Calculated properties

| crystal | symmetry | functional | result |
|---|---|---|---|
| InAl2As3 | Imm2 | r²SCAN+rVV10 | lowest zone-centre optical mode frequency 70 cm⁻¹; frequency of the highest optical mode at the Γ point (LO–TO splitting included) 384 cm⁻¹ |
| Tl2PbMo2O8 | R-3m | r²SCAN+rVV10 | lowest zone-centre optical mode frequency -56 cm⁻¹; frequency of the highest optical mode at the Γ point (LO–TO splitting included) 941 cm⁻¹ |
| B1 Ba1 F5 | P3 | r²SCAN+rVV10 | lowest zone-centre optical mode frequency 38 cm⁻¹; frequency of the highest optical mode at the Γ point (LO–TO splitting included) 1161 cm⁻¹ |
| Lu1 O8 S2 Tl1 | C2/m | r²SCAN+rVV10 | lowest zone-centre optical mode frequency 25 cm⁻¹; frequency of the highest optical mode at the Γ point (LO–TO splitting included) 1272 cm⁻¹ |
| SrI2 | Fm-3m | r²SCAN+rVV10 | lowest zone-centre optical mode frequency 88 cm⁻¹; frequency of the highest optical mode at the Γ point (LO–TO splitting included) 138 cm⁻¹; minimum eigenvalue of the static dielectric tensor 8.59 |
| PbCN₂ (lead cyanamide) | Pnma | r²SCAN+rVV10 | lowest zone-centre optical mode frequency 16 cm⁻¹; frequency of the highest optical mode at the Γ point (LO–TO splitting included) 2164 cm⁻¹ |
| Li1 S2 Sc1 | R-3m | r²SCAN+rVV10 | lowest zone-centre optical mode frequency 192 cm⁻¹; frequency of the highest optical mode at the Γ point (LO–TO splitting included) 409 cm⁻¹ |
| F6 Li3 Lu1 | C2 | r²SCAN+rVV10 | lowest zone-centre optical mode frequency 60 cm⁻¹; frequency of the highest optical mode at the Γ point (LO–TO splitting included) 639 cm⁻¹ |
| Br2 O3 Te1 Zn2 | Pccn | r²SCAN+rVV10 | lowest zone-centre optical mode frequency 16 cm⁻¹; frequency of the highest optical mode at the Γ point (LO–TO splitting included) 792 cm⁻¹; minimum eigenvalue of the static dielectric tensor 7.54 |
| BeP₂O₆ (beryllium metaphosphate) | I-42m | r²SCAN+rVV10 | lowest zone-centre optical mode frequency 112 cm⁻¹; frequency of the highest optical mode at the Γ point (LO–TO splitting included) 1350 cm⁻¹ |
| B1 Cs1 S2 | I4/mcm | r²SCAN+rVV10 | lowest zone-centre optical mode frequency 24 cm⁻¹; frequency of the highest optical mode at the Γ point (LO–TO splitting included) 1361 cm⁻¹ |
| tetragonal silver cadmium iodide | I-42m | r²SCAN+rVV10 | lowest zone-centre optical mode frequency 31 cm⁻¹; frequency of the highest optical mode at the Γ point (LO–TO splitting included) 153 cm⁻¹; average frequency of the IR-active modes 68 cm⁻¹ |
| Ba(BH4)Br | R3m | r²SCAN+rVV10 | lowest zone-centre optical mode frequency 103 cm⁻¹; frequency of the highest optical mode at the Γ point (LO–TO splitting included) 2404 cm⁻¹; average frequency of the IR-active modes 116 cm⁻¹ |
| TeO₂ (tellurium dioxide) | Pnma | r²SCAN+rVV10 | lowest zone-centre optical mode frequency 11 cm⁻¹; frequency of the highest optical mode at the Γ point (LO–TO splitting included) 807 cm⁻¹ |
| YScBrCl2 | C2/m | r²SCAN+rVV10 | lowest zone-centre optical mode frequency 70 cm⁻¹; frequency of the highest optical mode at the Γ point (LO–TO splitting included) 283 cm⁻¹ |
| Ge1 N2 Te2 Th2 | R-3m | r²SCAN+rVV10 | lowest zone-centre optical mode frequency 65 cm⁻¹; frequency of the highest optical mode at the Γ point (LO–TO splitting included) 610 cm⁻¹; average frequency of the IR-active modes 121 cm⁻¹ |
| CaCd2Sb2 | P-3m1 | r²SCAN+rVV10 | lowest zone-centre optical mode frequency 49 cm⁻¹; frequency of the highest optical mode at the Γ point (LO–TO splitting included) 194 cm⁻¹; average frequency of the IR-active modes 136 cm⁻¹ |
| Ba2 S4 Ti1 | Pnma | r²SCAN+rVV10 | lowest zone-centre optical mode frequency 33 cm⁻¹; frequency of the highest optical mode at the Γ point (LO–TO splitting included) 505 cm⁻¹ |
| sulvanite-type copper niobium selenide | - | r²SCAN+rVV10 | lowest zone-centre optical mode frequency 76 cm⁻¹; frequency of the highest optical mode at the Γ point (LO–TO splitting included) 321 cm⁻¹ |
| SrB₂O₄ (strontium metaborate) | R-3 | r²SCAN+rVV10 | lowest zone-centre optical mode frequency 62 cm⁻¹; frequency of the highest optical mode at the Γ point (LO–TO splitting included) 1573 cm⁻¹ |
| matlockite-type lead bromofluoride | - | r²SCAN+rVV10 | lowest zone-centre optical mode frequency 44 cm⁻¹; frequency of the highest optical mode at the Γ point (LO–TO splitting included) 346 cm⁻¹; minimum eigenvalue of the static dielectric tensor 21.35 |
| CuBe2AlTe4 | I-4 | r²SCAN+rVV10 | lowest zone-centre optical mode frequency 75 cm⁻¹; frequency of the highest optical mode at the Γ point (LO–TO splitting included) 483 cm⁻¹ |
| Cs2CdPb4 | Imm2 | r²SCAN+rVV10 | lowest zone-centre optical mode frequency 21 cm⁻¹; frequency of the highest optical mode at the Γ point (LO–TO splitting included) 151 cm⁻¹ |
| CdSiP₂ (cadmium silicon phosphide) | Pca2₁ | r²SCAN+rVV10 | lowest zone-centre optical mode frequency 51 cm⁻¹; frequency of the highest optical mode at the Γ point (LO–TO splitting included) 514 cm⁻¹ |